Calculated properties

Compound	Symmetry	Case	Functional	Result
SnInAlMgO6	R3	-	LDA	formation energy per atom -2.51 eV atom⁻¹
hexagonal yttrium disilicide	-	beryllium at the silicon position (Be_Si), 1 in 16	HSE06	near-Fermi-level density of states (DOS, window half-width ≈ 0.4 eV) 0.448 states/eV per atom
CuNaC2(110) slab	P4/mmm	15.8 Å film	HISS	IP 6.38 eV
famatinite-type In0.25Ga0.75N(100) slab	-	11.6 Å film	r2SCAN+rVV10	E_vac − E_CBM 3.94 eV